Calculated properties

(110) Co2Ni2GeSi3 surface (Fmm2, no. 42), 4.4 Å thick film | HSE06 (remark: doubtful) | work function 4.75 eV
TiPd2In (Fm-3m), (110) surface, 11.2 Å film | PBEsol | density of states within about 0.2 eV of the Fermi level 0.833 states/eV per atom
HfMoN2 (P312) | v2-sregTM | density of states within about 0.4 eV of the Fermi level 0.329 states/eV per atom
MgTiPd14 intermetallic (P4/mmm, no. 123), neutral magnesium-on-palladium antisite defect (site 4 of 5), 32-atom simulation cell, with respect to the elemental phases | r²SCAN | formation energy -0.96 eV
In6GaAs7 (indium gallium arsenide) (Cm, no. 8), indium-site aluminum (site 6 of 6), sublattice concentration 1/18 | r²SCAN | substitution energy -0.46 eV
AuPS2 (Pm), sheet, 2 layers | r2SCAN+D3(BJ) | calculated band gap 0.90 eV
MgCdPbHgSe4 (I-4, no. 82) | PBEsol | formation energy -0.54 eV per atom
TiTaC (titanium tantalum carbide) (R3m, no. 160) | AM05 | density of states within about 0.4 eV of the Fermi level 0.668 states/eV per atom
Y2ZnAl intermetallic (Amm2, no. 38), zinc-site cadmium, sublattice concentration 1/6 | r²SCAN | substitution energy 0.12 eV
Y2PdGe (Amm2), (110) surface, 11.5 Å film | HSE12 (remark: doubtful: it includes the strain energy of another functional's geometry) | surface energy 1.09 J/m²
Ba2MgP2 (barium magnesium phosphide) (Ibam, no. 72), neutral magnesium interstitial, cell size N_atoms = 30 | LDA | calculated widest gap near the Fermi level 0.840 eV | calculated gap between filled and empty levels 0.000 eV
Ti5Sn3 intermetallic (P63/mcm, no. 193), tin-site manganese, sublattice concentration 1/12 | r²SCAN | density of states within about 0.4 eV of the Fermi level 0.839 states/eV per atom